Relaxed structures from a DFT study of interstitial As at the perfect screw dislocation in Si (Fd-3m)

They can include metastable forms and reference structures, such as a clean host or a free molecule. Learned potentials proposed many of the starting structures, and made any amorphous part.

The defect in the dipole's cell (AsSi576, charge -1), relaxed in r2SCAN:
577
Lattice="20.3435 -18.8596 1.9249 19.8426 18.8596 -1.9245 0 0 15.3992" pbc="T T T"
Si 28.889 9.809 -0.96
Si 13.284 8.967 -0.693
Si 26.657 9.062 -0.739
Si 13.28 6.611 -0.628
Si 15.504 9.773 -0.552
Si 24.412 13.013 -0.579
Si 17.764 5.875 -0.462
Si 24.441 5.915 -0.534
Si 19.982 6.683 -0.452
Si 19.974 9.039 -0.494
Si 22.196 9.845 -0.538
Si 15.504 12.131 -0.519
Si 22.19 12.203 -0.486
Si 17.722 12.935 -0.444
Si 17.791 3.521 -0.322
Si 17.701 15.29 -0.313
Si 19.912 16.106 -0.292
Si 13.568 -0.455 0.046
Si 26.718 -0.368 0.048
Si 32.466 0.337 -0.025
Si 15.732 0.36 -0.032
Si 39.056 0.387 0.002
Si 19.847 18.458 -0.049
Si 5.598 0.443 0.08
Si 24.648 -3.499 0.395
Si 13.503 -2.815 0.358
Si 5.486 2.787 0.357
Si 34.524 3.475 0.394
Si 26.868 -2.691 0.549
Si 32.304 2.664 0.529
Si 11.318 -3.705 0.642
Si 7.718 3.509 0.608
Si 11.305 -6.024 0.716
Si 28.778 0.513 0.701
Si 7.711 5.883 0.704
Si 29.15 -6.67 0.847
Si 30.004 6.661 0.842
Si 29.146 -9.033 0.922
Si 30.016 9.021 0.919
Si 9.054 -6.691 1.041
Si 9.928 9.012 0.973
Si 9.926 6.649 1.051
Si 31.38 -5.943 1.206
Si 27.761 3.649 1.203
Si 27.757 5.978 1.16
Si 12.169 9.74 1.201
Si 25.543 9.855 1.228
Si 31.381 -3.586 1.298
Si 12.205 2.676 1.349
Si 14.412 5.84 1.342
Si 25.543 12.217 1.295
Si 6.765 -2.664 1.376
Si 16.633 6.643 1.438
Si 23.323 6.705 1.398
Si 16.628 8.999 1.388
Si 23.318 9.063 1.369
Si 18.849 9.805 1.431
Si 14.388 12.905 1.401
Si 4.545 -3.484 1.497
Si 33.596 -2.808 1.545
Si 25.569 2.786 1.535
Si 14.427 3.483 1.49
Si 21.102 5.904 1.48
Si 18.842 12.161 1.473
Si 21.059 12.969 1.463
Si 10.286 -0.551 1.602
Si 18.912 2.736 1.636
Si 21.123 3.548 1.611
Si 21.032 15.323 1.602
Si 33.555 -0.46 1.869
Si 23.329 -0.381 1.926
Si 2.195 0.418 1.903
Si 12.405 0.352 1.881
Si 18.974 0.385 1.899
Si 25.497 0.425 1.857
Si 35.754 0.358 1.936
Si 16.772 -0.434 1.952
Si 6.68 -0.339 2.025
Si 19.156 -16.121 2.177
Si 21.367 -15.304 2.2
Si 21.278 -3.54 2.21
Si 16.83 -2.787 2.183
Si 21.347 -12.949 2.331
Si 19.088 -6.701 2.337
Si 21.306 -5.894 2.349
Si 14.618 -3.593 2.288
Si 23.487 -2.724 2.255
Si 35.663 2.705 2.265
Si 4.361 3.576 2.283
Si 16.88 -12.22 2.373
Si 23.566 -12.146 2.407
Si 16.874 -9.862 2.422
Si 23.567 -9.788 2.44
Si 19.096 -9.057 2.38
Si 14.629 -5.948 2.418
Si 14.657 -13.024 2.465
Si 25.792 -6.623 2.515
Si 10.155 -2.775 2.51
Si 12.409 -9.098 2.619
Si 25.787 -8.979 2.578
Si 12.415 -6.748 2.627
Si 28.04 -3.483 2.586
Si 31.141 3.492 2.567
Si 28.03 -5.854 2.708
Si 8.814 2.867 2.654
Si 31.142 5.854 2.698
Si 8.713 0.561 2.931
Si 28.89 9.829 2.896
Si 7.935 -5.868 3.032
Si 11.061 5.845 3.044
Si 32.522 -6.776 3.123
Si 28.722 0.618 3.075
Si 28.879 2.932 3.116
Si 26.65 6.732 3.131
Si 26.655 9.084 3.131
Si 7.947 -3.499 3.152
Si 30.255 -2.769 3.207
Si 11.063 3.48 3.183
Si 13.29 6.618 3.232
Si 13.289 8.973 3.167
Si 24.433 5.932 3.323
Si 15.51 9.772 3.3
Si 22.193 9.839 3.309
Si 15.508 12.128 3.332
Si 24.409 13.001 3.261
Si 24.443 3.576 3.447
Si 17.757 5.869 3.388
Si 19.977 6.677 3.396
Si 19.971 9.034 3.355
Si 22.188 12.196 3.361
Si 17.725 12.936 3.409
Si 34.722 -3.598 3.457
Si 3.398 -2.716 3.48
Si 15.564 2.698 3.475
Si 17.78 3.512 3.526
Si 17.706 15.291 3.541
Si 36.933 -2.789 3.558
Si 22.233 2.771 3.56
Si 19.915 16.107 3.564
Si 3.246 -0.376 3.816
Si 36.907 -0.435 3.805
Si 26.688 -0.336 3.795
Si 15.603 0.355 3.83
Si 22.257 0.419 3.823
Si 39.104 0.385 3.845
Si 19.858 18.457 3.832
Si 13.379 -0.461 3.931
Si 20.078 -0.403 3.853
Si 5.41 0.438 3.895
Si 32.512 0.365 3.867
Si 22.494 -16.092 4.099
Si 18.035 -15.343 4.139
Si 17.947 -3.571 4.125
Si 20.156 -2.755 4.103
Si 24.631 -3.487 4.245
Si 13.49 -2.805 4.207
Si 30.403 -0.56 4.164
Si 5.474 2.796 4.208
Si 34.524 3.489 4.249
Si 18.008 -12.987 4.276
Si 24.687 -12.93 4.335
Si 20.228 -12.179 4.267
Si 20.221 -9.822 4.308
Si 15.753 -6.728 4.331
Si 22.436 -6.658 4.299
Si 17.971 -5.926 4.256
Si 13.533 -12.242 4.435
Si 15.755 -9.085 4.363
Si 22.443 -9.017 4.35
Si 24.658 -5.85 4.397
Si 26.851 -2.669 4.373
Si 32.301 2.689 4.388
Si 26.911 -12.149 4.506
Si 13.536 -9.889 4.5
Si 26.911 -9.794 4.519
Si 11.259 -3.528 4.456
Si 7.659 3.685 4.494
Si 11.265 -5.903 4.552
Si 7.67 6.003 4.569
Si 29.149 -6.686 4.694
Si 30.011 6.663 4.69
Si 29.142 -9.045 4.766
Si 9.932 9.021 4.822
Si 30.017 9.023 4.764
Si 9.05 -6.668 4.9
Si 9.923 6.664 4.895
Si 31.403 -6.026 5.016
Si 27.772 5.954 5.029
Si 31.409 -3.703 5.08
Si 27.765 3.609 5.106
Si 12.168 9.757 5.06
Si 25.528 9.878 5.082
Si 6.774 -2.695 5.197
Si 12.215 2.647 5.229
Si 14.412 5.827 5.199
Si 16.63 8.997 5.241
Si 23.311 9.069 5.222
Si 25.53 12.23 5.151
Si 14.389 12.906 5.249
Si 4.552 -3.502 5.336
Si 14.435 3.466 5.35
Si 21.095 5.908 5.332
Si 16.634 6.638 5.292
Si 23.313 6.713 5.253
Si 18.852 9.804 5.282
Si 18.846 12.161 5.325
Si 21.066 12.971 5.313
Si 33.596 -2.813 5.38
Si 25.557 2.801 5.38
Si 8.691 0.532 5.452
Si 18.905 2.738 5.486
Si 21.115 3.553 5.465
Si 21.043 15.328 5.452
Si 33.661 -0.451 5.706
Si 6.572 -0.371 5.731
Si 18.963 0.386 5.735
Si 25.578 0.449 5.685
Si 16.775 -0.434 5.76
Si 23.385 -0.37 5.765
Si 2.213 0.417 5.805
Si 35.832 0.359 5.772
Si 12.301 0.322 5.878
Si 19.169 -16.124 6.026
Si 21.379 -15.313 6.048
Si 16.824 -2.785 6.026
Si 14.614 -3.595 6.134
Si 21.28 -3.531 6.062
Si 23.491 -2.713 6.112
Si 35.675 2.7 6.106
Si 4.36 3.575 6.14
Si 21.354 -12.957 6.18
Si 16.882 -12.212 6.225
Si 19.098 -9.051 6.233
Si 19.09 -6.695 6.191
Si 21.308 -5.887 6.201
Si 14.661 -13.014 6.322
Si 23.573 -12.154 6.258
Si 16.877 -9.855 6.275
Si 23.565 -9.798 6.289
Si 14.631 -5.949 6.26
Si 12.406 -9.087 6.443
Si 25.792 -9.016 6.422
Si 12.408 -6.731 6.431
Si 25.784 -6.655 6.359
Si 28.001 -3.51 6.409
Si 8.822 2.755 6.361
Si 31.122 3.485 6.425
Si 28.011 -5.875 6.548
Si 10.165 -2.883 6.503
Si 30.378 -0.599 6.634
Si 31.133 5.854 6.551
Si 28.888 9.821 6.745
Si 10.267 -0.578 6.781
Si 7.918 -5.861 6.892
Si 30.252 -2.904 6.925
Si 11.043 5.846 6.888
Si 32.518 -6.756 6.988
Si 7.917 -3.497 7.032
Si 28.881 2.827 6.995
Si 11.03 3.478 7.006
Si 26.638 6.757 6.966
Si 13.284 8.968 7.015
Si 26.648 9.097 6.971
Si 13.28 6.611 7.078
Si 24.413 13.012 7.125
Si 17.765 5.876 7.242
Si 24.43 5.938 7.171
Si 19.975 9.04 7.209
Si 15.506 9.772 7.15
Si 22.196 9.846 7.165
Si 15.504 12.13 7.183
Si 22.19 12.204 7.217
Si 34.719 -3.6 7.297
Si 3.417 -2.719 7.324
Si 15.583 2.703 7.337
Si 24.446 3.584 7.305
Si 19.983 6.683 7.252
Si 17.723 12.934 7.258
Si 36.929 -2.787 7.408
Si 22.236 2.772 7.408
Si 17.793 3.522 7.384
Si 17.701 15.289 7.389
Si 19.912 16.106 7.41
Si 32.394 0.312 7.585
Si 13.57 -0.453 7.75
Si 3.377 -0.375 7.683
Si 20.068 -0.4 7.697
Si 26.594 -0.371 7.676
Si 36.902 -0.436 7.669
Si 15.735 0.362 7.675
Si 22.267 0.419 7.66
Si 39.083 0.388 7.701
Si 28.702 0.585 7.724
Si 19.849 18.458 7.66
Si 5.6 0.442 7.782
Si 22.493 -16.09 7.961
Si 18.042 -15.34 7.983
Si 17.942 -3.564 7.973
Si 20.152 -2.751 7.953
Si 18.012 -12.985 8.123
Si 20.23 -12.179 8.113
Si 22.436 -6.662 8.149
Si 17.966 -5.92 8.107
Si 24.633 -3.5 8.092
Si 13.505 -2.812 8.06
Si 5.487 2.787 8.058
Si 34.516 3.464 8.084
Si 24.69 -12.929 8.195
Si 20.223 -9.824 8.156
Si 15.751 -9.082 8.215
Si 22.443 -9.019 8.198
Si 15.747 -6.725 8.183
Si 24.657 -5.86 8.241
Si 26.85 -2.69 8.228
Si 32.294 2.642 8.209
Si 13.523 -12.229 8.285
Si 13.523 -9.865 8.347
Si 11.32 -3.701 8.343
Si 7.719 3.511 8.308
Si 26.905 -12.13 8.405
Si 26.908 -9.78 8.397
Si 11.307 -6.02 8.418
Si 7.711 5.885 8.404
Si 29.146 -6.679 8.539
Si 30.013 6.67 8.545
Si 29.145 -9.04 8.617
Si 30.021 9.028 8.618
Si 9.055 -6.682 8.743
Si 9.926 9.018 8.674
Si 9.926 6.654 8.751
Si 31.379 -5.952 8.862
Si 31.382 -3.601 8.924
Si 27.757 3.691 8.928
Si 27.759 6.009 8.861
Si 12.161 9.765 8.899
Si 25.542 9.862 8.944
Si 14.411 5.843 9.047
Si 25.543 12.223 9.003
Si 6.765 -2.664 9.078
Si 12.205 2.678 9.051
Si 16.633 6.646 9.141
Si 23.322 6.712 9.11
Si 16.627 9.002 9.092
Si 23.317 9.069 9.075
Si 18.848 9.807 9.133
Si 14.38 12.913 9.097
Si 4.546 -3.485 9.2
Si 33.593 -2.814 9.218
Si 25.573 2.793 9.223
Si 14.426 3.485 9.194
Si 21.104 5.905 9.186
Si 18.839 12.162 9.176
Si 21.057 12.969 9.165
Si 10.286 -0.55 9.303
Si 18.918 2.736 9.343
Si 21.13 3.549 9.323
Si 21.029 15.323 9.305
Si 33.54 -0.466 9.495
Si 23.357 -0.369 9.627
Si 2.197 0.417 9.609
Si 12.405 0.353 9.583
Si 18.983 0.386 9.616
Si 25.535 0.438 9.582
Si 35.745 0.355 9.591
Si 16.779 -0.432 9.66
Si 6.679 -0.339 9.728
Si 19.162 -16.121 9.878
Si 21.371 -15.304 9.9
Si 21.283 -3.533 9.909
Si 16.832 -2.785 9.888
Si 21.348 -12.949 10.032
Si 19.091 -6.699 10.038
Si 14.621 -3.59 9.99
Si 23.493 -2.712 9.958
Si 35.657 2.698 9.956
Si 4.361 3.577 9.984
Si 16.878 -12.222 10.071
Si 23.566 -12.146 10.108
Si 16.875 -9.863 10.122
Si 23.566 -9.789 10.14
Si 19.096 -9.056 10.08
Si 14.632 -5.945 10.119
Si 21.31 -5.889 10.05
Si 28.817 0.573 10.098
Si 14.653 -13.03 10.161
Si 25.788 -6.628 10.212
Si 10.155 -2.773 10.211
Si 31.149 3.475 10.246
Si 12.413 -9.092 10.321
Si 25.784 -8.982 10.277
Si 12.417 -6.743 10.329
Si 28.024 -3.5 10.266
Si 28.023 -5.865 10.398
Si 8.814 2.869 10.355
Si 31.147 5.84 10.396
Si 8.712 0.562 10.632
Si 28.893 9.823 10.6
Si 7.935 -5.866 10.736
Si 28.919 2.816 10.742
Si 11.059 5.85 10.744
Si 32.505 -6.741 10.82
Si 30.259 -2.843 10.816
Si 26.662 9.072 10.84
Si 7.948 -3.497 10.855
Si 11.061 3.484 10.883
Si 13.285 6.632 10.931
Si 26.664 6.715 10.852
Si 13.28 8.993 10.867
Si 24.443 5.927 11.026
Si 15.505 9.782 11
Si 22.192 9.84 11.015
Si 15.498 12.138 11.033
Si 24.408 13.004 10.967
Si 34.707 -3.59 11.15
Si 17.757 5.869 11.089
Si 19.977 6.678 11.099
Si 19.971 9.035 11.056
Si 22.187 12.197 11.064
Si 17.717 12.942 11.108
Si 3.395 -2.716 11.182
Si 30.435 -0.554 11.24
Si 15.566 2.697 11.175
Si 17.781 3.513 11.228
Si 24.472 3.572 11.157
Si 17.692 15.298 11.24
Si 36.92 -2.785 11.253
Si 22.258 2.767 11.266
Si 19.904 16.109 11.263
Si 26.915 -0.312 11.44
Si 3.244 -0.376 11.521
Si 36.867 -0.432 11.495
Si 15.603 0.355 11.532
Si 22.307 0.417 11.542
Si 32.522 0.366 11.499
Si 39.076 0.384 11.542
Si 19.836 18.46 11.53
Si 13.379 -0.461 11.632
Si 20.114 -0.4 11.563
Si 5.409 0.438 11.598
Si 22.495 -16.092 11.801
Si 18.029 -15.345 11.834
Si 17.956 -3.569 11.826
Si 20.167 -2.752 11.806
Si 24.664 -3.466 11.935
Si 13.491 -2.805 11.908
Si 5.474 2.797 11.909
Si 34.509 3.477 11.943
Si 18.006 -12.988 11.975
Si 24.689 -12.928 12.035
Si 20.226 -12.177 11.966
Si 20.223 -9.819 12.008
Si 22.446 -9.011 12.05
Si 15.757 -6.729 12.031
Si 22.448 -6.649 11.999
Si 17.975 -5.924 11.957
Si 13.533 -12.247 12.132
Si 15.756 -9.086 12.063
Si 24.671 -5.833 12.095
Si 26.892 -2.641 12.066
Si 32.284 2.674 12.083
Si 26.912 -12.145 12.207
Si 13.538 -9.893 12.198
Si 26.913 -9.789 12.22
Si 11.259 -3.529 12.157
Si 7.659 3.687 12.194
Si 11.266 -5.904 12.254
Si 7.671 6.007 12.269
Si 29.146 -6.673 12.395
Si 30.015 6.636 12.393
Si 29.142 -9.034 12.467
Si 9.93 9.031 12.523
Si 30.019 9.001 12.463
Si 9.051 -6.672 12.601
Si 9.923 6.671 12.595
Si 31.388 -5.972 12.719
Si 27.8 5.855 12.719
Si 31.386 -3.634 12.784
Si 27.843 3.472 12.825
Si 12.159 9.783 12.761
Si 25.533 9.87 12.785
Si 6.773 -2.695 12.898
Si 12.214 2.648 12.927
Si 14.41 5.83 12.893
Si 16.627 9 12.938
Si 23.314 9.064 12.923
Si 25.532 12.224 12.852
Si 4.551 -3.5 13.038
Si 14.433 3.468 13.046
Si 21.099 5.905 13.031
Si 16.631 6.641 12.99
Si 23.318 6.706 12.955
Si 18.849 9.807 12.98
Si 18.843 12.165 13.022
Si 14.381 12.918 12.953
Si 21.063 12.974 13.012
Si 33.587 -2.805 13.08
As 29.265 0.209 13.1
Si 25.602 2.77 13.08
Si 21.039 15.33 13.149
Si 8.691 0.533 13.152
Si 18.911 2.736 13.184
Si 21.124 3.55 13.163
Si 33.589 -0.453 13.401
Si 6.572 -0.371 13.431
Si 18.972 0.383 13.431
Si 25.731 0.425 13.365
Si 16.782 -0.437 13.457
Si 23.487 -0.361 13.475
Si 2.199 0.418 13.505
Si 35.776 0.355 13.468
Si 12.298 0.322 13.576
Si 19.161 -16.125 13.724
Si 21.373 -15.313 13.746
Si 16.826 -2.787 13.725
Si 14.616 -3.598 13.834
Si 21.301 -3.526 13.762
Si 23.518 -2.707 13.808
Si 35.662 2.699 13.804
Si 4.358 3.576 13.839
Si 21.353 -12.957 13.879
Si 16.877 -12.216 13.924
Si 19.098 -9.051 13.933
Si 19.096 -6.694 13.891
Si 21.316 -5.883 13.901
Si 14.655 -13.024 14.021
Si 23.572 -12.152 13.957
Si 16.876 -9.858 13.974
Si 23.568 -9.795 13.989
Si 14.63 -5.952 13.959
Si 12.404 -9.097 14.143
Si 25.794 -9.009 14.122
Si 12.408 -6.738 14.13
Si 25.792 -6.645 14.059
Si 28.009 -3.488 14.113
Si 8.822 2.756 14.061
Si 31.111 3.439 14.129
Si 10.164 -2.884 14.203
Si 28.017 -5.856 14.253
Si 31.123 5.816 14.261
Si 10.266 -0.579 14.48
Si 7.918 -5.864 14.592
Si 11.043 5.846 14.585
Si 26.658 6.71 14.646
Si 32.501 -6.72 14.696
Si 7.917 -3.499 14.731
Si 30.255 -2.912 14.693
Si 11.03 3.478 14.704
Si 28.941 2.605 14.751
Si 34.706 -3.587 15.005
Si 3.413 -2.716 15.023
Si 30.386 -0.63 14.959
Si 15.581 2.702 15.03
Si 24.461 3.557 14.995
Si 36.918 -2.783 15.111
Si 22.243 2.764 15.104
Si 22.288 0.411 15.339
Si 3.373 -0.373 15.378
Si 20.081 -0.403 15.387
Si 36.864 -0.432 15.371
Si 20.158 -2.754 15.648
Si 22.489 -16.089 15.659
Si 18.032 -15.343 15.682
Si 17.946 -3.566 15.671
Si 18.009 -12.988 15.822
Si 20.228 -12.18 15.811
Si 22.44 -6.661 15.849
Si 17.965 -5.923 15.805
Si 24.69 -12.928 15.894
Si 20.223 -9.824 15.855
Si 15.747 -9.089 15.914
Si 22.444 -9.018 15.898
Si 15.745 -6.73 15.882
Si 24.662 -5.858 15.943
Si 13.512 -12.247 15.987
Si 13.518 -9.879 16.046
Si 26.905 -12.127 16.105
Si 26.91 -9.776 16.097
